Formula & System & Method & Remark & Result \\
\hline
tetragonal lead titanium oxide & palladium on the titanium site (PdTi), under the most favourable growth conditions for the dopant, Δμ_Pd = -0.15 eV and Δμ_Ti = -8.05 eV relative to the elemental phases & r2SCAN with HSE06 band edges & not checked against measurements & formation energy with Fermi level at valence band top (charge 0) 1.76 eV; formation energy with Fermi level at valence band top (charge -1) 2.83 eV; formation energy with Fermi level at valence band top (charge -2) 4.18 eV; formation energy with Fermi level at valence band top (charge -3) 6.32 eV; formation energy with Fermi level at valence band top (charge -4) 8.42 eV; formation energy with Fermi level in mid gap 1.12 eV \\
zircon-type ZrSiO4 & cobalt interstitial defect (Co_i), under the most favourable growth conditions for the dopant, Δμ_Co = 0 eV relative to the elemental phase & r2SCAN with HSE06 band edges & a lower state may be missing; not checked against measurements & formation energy with Fermi level at valence band top (charge +2) -3.44 eV; formation energy with Fermi level at valence band top (charge +1) -0.65 eV; formation energy with Fermi level at valence band top (charge 0) 4.55 eV; formation energy with Fermi level at valence band top (charge -1) 10.01 eV; formation energy with Fermi level at valence band top (charge -2) 16.16 eV; formation energy with Fermi level at valence band top (charge -3) 22.27 eV \\